{"compound": "Hf4CN", "space_group": "Cmmm", "method": "PBEsol", "formation energy [eV/atom]": -1.0}
{"compound": "Pt₄Ge", "space_group": "P1̄", "method": "r2SCAN", "formation energy [eV/atom]": -0.2}
{"compound": "Sn₉Si₂C", "space_group": "P3m1", "method": "MACE-MPA-0 (machine-learned potential)", "formation energy [eV/atom]": 0.3}
{"compound": "Zr4PtIn2Ga", "space_group": "I4mm", "method": "r2SCAN", "formation energy [eV/atom]": -0.6}
{"compound": "CuMnZr₂", "space_group": "Immm", "method": "r2SCAN", "formation energy [eV/atom]": 0.0}
{"compound": "Cu4Hf2Te5S", "space_group": "Cm", "method": "PBEsol", "formation energy [eV/atom]": -0.5}
{"compound": "Pt₂Te", "space_group": "P6₃/mmc", "method": "MS2", "remark": "doubtful: it includes the strain energy of another functional's geometry", "formation energy [eV/atom]": -0.2}
{"compound": "Cs2TlRhCl6", "space_group": "Fm-3m", "method": "PBEsol", "formation energy [eV/atom]": -1.3}
{"compound": "In₃ZnAsSe₄", "space_group": "P1", "system": "ordered P1 structure with 44% unlike-atom pairs", "method": "r2SCAN", "formation energy [eV/atom]": -0.7}
{"compound": "AuVTi₂", "space_group": "P4/mmm", "method": "r2SCAN", "formation energy [eV/atom]": -0.3}
{"compound": "Hg₃Cd₃S₄Te₂", "space_group": "P3m1", "method": "MACE-MPA-0 (machine-learned potential)", "formation energy [eV/atom]": -0.4}
{"compound": "MnGeO₄", "space_group": "C2/m", "method": "HSE06", "remark": "doubtful: it includes the strain energy of another functional's geometry", "formation energy [eV/atom]": -1.5}